DFT results

TaCo2Cu (P4/mmm, tetragonal) by DFT (r2SCAN) → position of the reflectivity dip 520 nm, reflectivity at the dip wavelength 60 %
La2CoNi3Si4 (P-4m2, tetragonal) by DFT (r2SCAN) → ⟨V_Bader⟩(La) 19.9 Å^3, ⟨V_Bader⟩(Co) 14.0 Å^3, ⟨V_Bader⟩(Ni) 14.2 Å^3, ⟨V_Bader⟩(Si) 16.6 Å^3